First-principles data

Crystal  Functional  r(Nb–N) of the reacting bond in the first reactant [Å]  Mayer bond order in reactant 1 of the Nb–N bond involved in the reaction  Hirshfeld partial charge on the Nb atom of the first reactant [e]  Second reactant's reacting Si–H bond length [Å]  MBO of the reacting Si–H bond in reactant 2  q(Si) (Hirshfeld, second reactant) [e]
gas-phase ligand exchange Nb((CH3)3CN)(N(CH3)2)3 + SiH(CH3)3 → NbH((CH3)3CN)(N(CH3)2)2 + Si(CH3)3(N(CH3)2)  ωB97X-D3(BJ)  2.00  0.85  0.78  1.49  0.94  0.36